When Na2CdSiSeS3 in Cmm2 is calculated with PET-OMat-S (machine-learned potential), the maximum phonon frequency at Γ (simulation cell) is 506.0 cm-1 and the energy relative to the Cm ordering is 1.263 meV per atom. We ran PET-OMAD-S+D3(BJ) (machine-learned potential) on Cd1 Ge1 Li2 Se2 Te2 in #40 and found that its maximum phonon frequency at Γ (simulation cell) is 434.8 cm-1 and its energy relative to the Fmm2 ordering is 99.11 meV per atom. When Li1 Mo1 O1 P1 in #51 is calculated with PET-OMat-S (machine-learned potential), the maximum phonon frequency at Γ (simulation cell) is 581.4 cm-1. We ran CHGNet 0.3.0 (machine-learned potential) on the strontium cobalt palladium oxide SrCoPdO₆ in #162 and found that its maximum phonon frequency at Γ (simulation cell) is 597.5 cm-1 and its energy relative to the P312 ordering is 13.60 meV per atom. When the silver manganese gallium selenide Ag₂MnGaSe₄ in #39 is calculated with SevenNet-0 (machine-learned potential), the maximum phonon frequency at Γ (simulation cell) is 229.6 cm-1 and the energy relative to the I-4 ordering is 11.77 meV per atom. We ran rigid-ion Morse (force field) on manganese monoxide in #166 (biaxially strained by -1.2% in the (0001) plane) and found that its maximum phonon frequency at Γ (simulation cell) is 619.7 cm-1. When As4 Hg2 Si1 Sn1 in #40 is calculated with PET-OMAD-S (machine-learned potential), the maximum phonon frequency at Γ (simulation cell) is 351.9 cm-1 and the energy relative to the I-4 ordering is 75.95 meV per atom. When intermetallic MgZr₂Pt₄Zn in #160 (25% unlike-species pairs, R3m ordering) is calculated with SevenNet-0 (machine-learned potential), the maximum phonon frequency at Γ (simulation cell) is 266.2 cm-1 and the relative energy vs. the R-3m ordering with 100% heteroatomic pairs is 60.59 meV per atom. We ran SevenNet-0 (machine-learned potential) on ZrNbCu2Sn4 in Cm and found that its maximum phonon frequency at Γ (simulation cell) is 205.1 cm-1 and its energy relative to the P4mm ordering is -3.836 meV per atom. We ran SevenNet-0 (machine-learned potential) on Hf1 O8 Si1 Sn2 in #25 and found that its maximum phonon frequency at Γ (simulation cell) is 820.9 cm-1 and its energy relative to the Immm ordering is 26.04 meV per atom. We ran PET-OMAD-S+D3(BJ) (machine-learned potential) on the lead cadmium sulfide PbCd₃S₄ in #8 and found that its maximum phonon frequency at Γ (simulation cell) is 320.0 cm-1 and its energy relative to the Pm ordering is -2.811 meV per atom. We ran PET-OMat-S (machine-learned potential) on the barium cadmium manganese oxide BaCdMnO₄ in #42 and found that its maximum phonon frequency at Γ (simulation cell) is 606.9 cm-1.